Calculated properties

the reaction CF3* → CF2* + F* on Ru(0001) by harmonic transition-state theory on RPBE//rev-vdW-DF2 => log10(k_f/s⁻¹) at 200 °C 11.3, log10(k_f/s⁻¹) at 300 °C 11.6, log10(k_f/s⁻¹) at 400 °C 11.8, log10 of the reverse rate constant in s⁻¹ at 300 °C, per site at unit coverages 7.7
dissociation of adsorbed CHCHO into adsorbed C2H2 and O on Mo(321) by harmonic transition-state theory on rev-vdW-DF2 (remark: this method missed its lab check on barriers) => log10(k_f/s⁻¹) at 200 °C 10.3, log10(k_f/s⁻¹) at 300 °C 10.8, log10(k_f/s⁻¹) at 400 °C 11.1, log10 of the reverse rate constant in s⁻¹ at 300 °C, per site at unit coverages -5.6
reaction Ir(acac)(CO)2* + O* → Ir(acac)(CO)* + CO2* on Ir(111), acac: acetylacetonate by harmonic transition-state theory on RPBE//rev-vdW-DF2 (remark: the saddle is only one stage's, and another may be higher; DFT didn't follow the whole path) => log10 of the forward rate constant in s⁻¹ at 200 °C, per site at unit coverages -9.9, log10 of the forward rate constant in s⁻¹ at 300 °C, per site at unit coverages -6.1, log10 of the forward rate constant in s⁻¹ at 400 °C, per site at unit coverages -3.4, log10 of the reverse rate constant in s⁻¹ at 300 °C, per site at unit coverages -8.4
reaction CH3OH* → CH3* + OH* on Rh(111) precovered with 1.9 acac per nm², 1.57 nm² cell, acac: acetylacetonate by harmonic transition-state theory on rev-vdW-DF2 (remark: this method missed its lab check on clean surfaces' barriers) => log10(k_f/s⁻¹) at 200 °C -5.6, log10(k_f/s⁻¹) at 300 °C -2.3, log10(k_f/s⁻¹) at 400 °C 0.0, log10 of the reverse rate constant in s⁻¹ at 300 °C, per site at unit coverages -3.4, log₁₀ of the reaction probability per gas-surface collision at 300 °C, without blocking by the layer -11.4
the reaction Ni(iPr-amd)2* → Ni(CH3CH(CH3)NC(CH3)NC(CH3)CH3)(iPr-amd)* + H* on Al/Ni-terminated NiAl(110) precovered with 0.6 iPr-amd per nm², 1.64 nm² cell, iPr-amd: N,N'-diisopropylacetamidinate by harmonic transition-state theory on RPBE//rev-vdW-DF2 (remark: may be too fast, as any rise to the separated fragments isn't counted; the reactant is unbound in this method, so this means little) => log10(k_f/s⁻¹) at 200 °C -4.5, log10(k_f/s⁻¹) at 300 °C -1.6, log10(k_f/s⁻¹) at 400 °C 0.5
CH3NCH2(ads) → CH2NCH2(ads) + H(ads) on Si-terminated tetragonal WSi2(112) by harmonic transition-state theory on optB88-vdW//rev-vdW-DF2 (remark: the same calculation in rev-vdW-DF2 missed its lab check on barriers; the surface itself rearranges) => log10(k_f/s⁻¹) at 200 °C 5.9, log10(k_f/s⁻¹) at 300 °C 7.1, log10(k_f/s⁻¹) at 400 °C 7.9
the reaction cyclo[C(CH2CH3)CH2CH2CH2CH2]* → cyclo[C(CH2CH3)CH2CH2CH2CH]* + H* on Ni/Si-terminated NiSi(010) (axes b < a < c) by harmonic transition-state theory on optB88-vdW//rev-vdW-DF2 (remark: the same calculation in rev-vdW-DF2 missed its lab check on barriers) => log10(k_f/s⁻¹) at 200 °C 1.7, log10(k_f/s⁻¹) at 300 °C 3.7, log10(k_f/s⁻¹) at 400 °C 5.0, log10 of the reverse rate constant in s⁻¹ at 300 °C, per site at unit coverages -1.6
Ir(CH2CHCH2)(CO)3* + H* → Ir(CO)3* + CH3CHCH2* on the Si-terminated IrSi(011) surface (b < a < c) by harmonic transition-state theory on rev-vdW-DF2 (remark: this method missed its lab check on barriers; a much lower path may exist; DFT didn't follow the whole path) => log10 of the forward rate constant in s⁻¹ at 200 °C, per site at unit coverages -4.9, log10 of the forward rate constant in s⁻¹ at 300 °C, per site at unit coverages -1.8, log10 of the forward rate constant in s⁻¹ at 400 °C, per site at unit coverages 0.5, log10 of the reverse rate constant in s⁻¹ at 300 °C, per site at unit coverages -9.2
surface decomposition of SiH2CH2CHCH2* to SiHCH2CHCH2* + H* on the Si termination of CoSi2(111) by harmonic transition-state theory on rev-vdW-DF2 (remark: this method missed its lab check on barriers) => log10(k_f/s⁻¹) at 200 °C 10.2, log10(k_f/s⁻¹) at 300 °C 10.7, log10(k_f/s⁻¹) at 400 °C 11.0, log10 of the reverse rate constant in s⁻¹ at 300 °C, per site at unit coverages 8.5
the reaction Ta(N(CH3)2)4N* + H* → Ta(N(CH3)2)3N* + HN(CH3)2* on N-terminated ε-TaN(10-11) by harmonic transition-state theory on RPBE//rev-vdW-DF2 => log10 of the forward rate constant in s⁻¹ at 200 °C, per site at unit coverages -10.1, log10 of the forward rate constant in s⁻¹ at 300 °C, per site at unit coverages -6.0, log10 of the forward rate constant in s⁻¹ at 400 °C, per site at unit coverages -3.1, log10 of the reverse rate constant in s⁻¹ at 300 °C, per site at unit coverages -22.0
reaction Ti(CH3NCH2)(N(CH3)2)* → Ti(N(CH3)2)* + CH3NCH2* on Al-terminated γ-TiAl(110) by harmonic transition-state theory on optB88-vdW//rev-vdW-DF2 (remark: the same calculation in rev-vdW-DF2 missed its lab check on barriers) => log10(k_f/s⁻¹) at 200 °C -4.9, log10(k_f/s⁻¹) at 300 °C -1.8, log10(k_f/s⁻¹) at 400 °C 0.4, log10 of the reverse rate constant in s⁻¹ at 300 °C, per site at unit coverages 8.5
reaction CpH* → (Cp)* + H* on Si-terminated hexagonal MoSi2(10-11) by harmonic transition-state theory on RPBE//rev-vdW-DF2 => log10(k_f/s⁻¹) at 200 °C 3.3, log10(k_f/s⁻¹) at 300 °C 5.0, log10(k_f/s⁻¹) at 400 °C 6.2, log10 of the reverse rate constant in s⁻¹ at 300 °C, per site at unit coverages 6.3, common logarithm of the reaction probability per molecule striking the surface from the gas at 300 °C -9.7